Simulation summary

| crystal | system | method | remark | transition level above valence band of 4H-SiC (+2/+1) [eV] | transition level below conduction band of 4H-SiC (+2/+1) [eV] | transition level above valence band of amorphous SiO2 (+2/+1) [eV] | transition level below conduction band of amorphous SiO2 (+2/+1) [eV] |
|---|---|---|---|---|---|---|---|
| an O vacancy near the interface of SiO2 on 4H-SiC(1-100) | 5.5 Å into the amorphous SiO2 from interface 2, at a site bonded to 2 Si | HSE06 | one site in one model; a metastable level; this method missed its lab check | 1.11 | 2.03 | 3.46 | 4.01 |